{"formula": "Al2Ga2NAs3", "sg": "No. 25", "xc": "PET-OMat-S (machine-learned potential)", "formation energy [eV per atom]": -0.33}
{"formula": "BaZnSn", "sg": "No. 12", "xc": "r2SCAN+SOC", "formation energy [eV per atom]": -0.54}
{"formula": "ScAlN2", "sg": "No. 31", "xc": "r²SCAN", "formation energy [eV per atom]": -1.66}
{"formula": "BaAu3Si", "sg": "R3m", "xc": "LDA", "formation energy [eV per atom]": -0.56}
{"formula": "LaAgPt2Al2", "sg": "No. 66", "xc": "PBEsol+SOC", "remark": "doubtful: it includes the strain energy of another functional's geometry", "formation energy [eV per atom]": -0.78}
{"formula": "Pt2NiZn", "sg": "No. 65", "xc": "r²SCAN", "formation energy [eV per atom]": -0.36}
{"formula": "KInSe", "sg": "Cmcm", "xc": "optB86b-vdW", "formation energy [eV per atom]": -0.63}
{"formula": "Na5Li3S4", "sg": "No. 6", "xc": "PBEsol+D3(BJ)", "remark": "doubtful: it includes the strain energy of another functional's geometry", "formation energy [eV per atom]": -1.31}
{"formula": "Ti2Rh2CoNi3", "sg": "No. 69", "xc": "LDA", "remark": "doubtful: it includes the strain energy of another functional's geometry", "formation energy [eV per atom]": -0.52}
{"formula": "Sc3HfSn2N2", "sg": "No. 156", "xc": "r²SCAN", "formation energy [eV per atom]": -1.35}
{"formula": "Pt6Ge2Si", "sg": "No. 189", "xc": "WC", "remark": "doubtful: it includes the strain energy of another functional's geometry", "formation energy [eV per atom]": -0.48}
{"formula": "Cs3Au2Cl2Br3", "sg": "I4/mmm", "xc": "optB88-vdW", "formation energy [eV per atom]": -1.29}